β-silicon nitride, Fe interstitial, charge 0, spin 1, about S6 symmetry, nucleus: Si with 4 N at 1.73 to 1.75 Å, 2.77 Å from the atom with the most spin, mean of 6 alike / HSE06 (remark: the isotropic part lacks core polarization) / isotropic hyperfine constant a(²⁹Si) 1.57 MHz / anisotropic ²⁹Si hyperfine constant b (A∥ = a + 2b) -0.47 MHz
α-quartz silica, N at the O position paired with Mg at the Si position, charge 0, spin 1/2, about C1 symmetry, nucleus: Si with 4 O at 1.60 to 1.71 Å, 2.87 Å from the atom with the most spin / HSE06 (remark: the isotropic part lacks core polarization) / isotropic hyperfine constant a(²⁹Si) -3.80 MHz / anisotropic ²⁹Si hyperfine constant b (A∥ = a + 2b) -2.09 MHz